Calculated properties

The etch step (*O)2SiF2 + HCl(g) + H2O(g) → (*O)SiClF2 + *OH + H2O(g) (HCl breaking the Si-O back bond, with H2O as the proton's relay; once the site has reacted with 1 HF) on amorphous SiO2 with an OH coverage of 4.1 nm⁻² (four-coordinate silicon site, initial bond distances 1.57 and 1.58 Å to fluorine, 1.59 and 1.61 Å to oxygen, 1.45 nm² cell) was studied in r2SCAN+rVV10 (remark: a proton is already shared or passed in the adsorbed state; one patch of a glass that a learned potential made; one site of one small amorphous model; the surface is metastable, as it has a lower form), where its zero-point correction to the co-adsorption energy of both molecules before reaction equals 0.14 eV.